First-principles data

When a neutral tin-site vacancy (site 3 of 4) in AuCu7Sn8 [P-3m1] (48-atom cell) is calculated with r2SCAN, the density of states within about 0.4 eV of the Fermi level is 0.326 states/eV per atom.
When BiIn3Mg12 [P4/mmm] is calculated with HSE06 (remark: doubtful), the density of states within about 0.4 eV of the Fermi level is 0.327 states/eV per atom.
When a neutral tellurium-on-tantalum antisite (next to 6 Se) in Se7Ta2TeW2 [Pm] (24-atom cell) is calculated with r2SCAN, the density of states within about 0.4 eV of the Fermi level is 0.389 states/eV per atom.
We ran PBEsol on Fe substituting for V (8-fold site) in V3Ru5 [Pbam] (1 in 12) and found that its density of states within about 0.4 eV of the Fermi level is 0.652 states/eV per atom, its spin polarisation near the Fermi level is 3.00 %, its net spin moment of the cell is 3.289 μB and its largest spin moment on one atom is 2.508 μB.
When CrSe4Ta2Te2 [P3m1] is calculated with SCAN+rVV10 (remark: not the ground state; doubtful), the density of states within about 0.4 eV of the Fermi level is 0.623 states/eV per atom.
We ran HSE06 on a neutral zirconium-site vacancy in AgRuScZr [P4mm] (32-atom cell) and found that its density of states within about 0.4 eV of the Fermi level is 0.496 states/eV per atom.
When CoGe2IrTi2 [Pmc21] is calculated with r2SCAN, the density of states within about 0.4 eV of the Fermi level is 0.697 states/eV per atom and the energy of mixing from TiIrGe and TiCoGe in the Pnma structure is 4.055 meV/atom.
When AsPt5Zn [P4/mmm] is calculated with PBEsol, the density of states within about 0.4 eV of the Fermi level is 0.465 states/eV per atom.
We ran revTPSS on copper at the nickel position in Ge2HfNi2 [I4/mmm] (25% Cu) and found that its density of states within about 0.4 eV of the Fermi level is 0.475 states/eV per atom.
When germanium at the bismuth position in Ba5Bi2P [P-1] (1 in 8) is calculated with PBEsol, the density of states within about 0.4 eV of the Fermi level is 0.570 states/eV per atom.
When Hf3OZr [Pm-3m] is calculated with LDA, the density of states within about 0.4 eV of the Fermi level is 0.739 states/eV per atom.
We ran PBEsol on neutral interstitial copper in Si7Sn [P21/m] (32-atom cell) and found that its density of states within about 0.4 eV of the Fermi level is 0.163 states/eV per atom.